First-principles data

Q: What does DFT-r2SCAN give for Hf₄BN₂ (C2/m)?
A: The density is 12.70 g/cm³, the energy above competing phases is 61 meV/atom, the cohesive energy is 7.22 eV/atom and the states at Fermi level is 0.30 per eV per atom.

Q: What does DFT-r2SCAN give for CaZnO₂ (P4/mmm)?
A: The density is 4.84 g/cm³, the energy above competing phases is 163 meV/atom and the cohesive energy is 4.56 eV/atom.

Q: What does rev-vdW-DF2 give for TlTbSe2 (R-3m)?
A: The density is 7.50 g/cm³ and the energy above competing phases is -44 meV/atom.
When TlTbSe2 (monoclinic) is measured, the density is 7.22 g/cm³ (X-ray).

Task: estimate the DFT-r2SCAN result for ErMoB₃ (P2₁/m).
Answer: density 8.69 g/cm³, energy above competing phases -38 meV/atom and states at Fermi level 0.21 per eV per atom